{"formula": "Ge3 O8 Zr1", "sg": "C2/m", "xc": "mBJ", "orientationally averaged effective hole mass (harmonic average) [m_e]": 1.924}
{"formula": "SiI3At", "sg": "Pmn21", "case": "at 2 GPa", "xc": "r²SCAN+D3(BJ)", "orientationally averaged effective hole mass (harmonic average) [m_e]": 0.778}
{"formula": "O4 Rb3 Tc1", "sg": "I-42m", "case": "-2% uniaxial strain along [100]", "xc": "mBJ", "remark": "doubtful", "orientationally averaged effective hole mass (harmonic average) [m_e]": 8.890}
{"formula": "Au1 Ca2 Cl1 O2", "sg": "R-3m", "case": "+2% biaxial strain in the (0001) plane, other dimensions held", "xc": "DFT-LDA", "remark": "doubtful", "orientationally averaged effective hole mass (harmonic average) [m_e]": 6.521}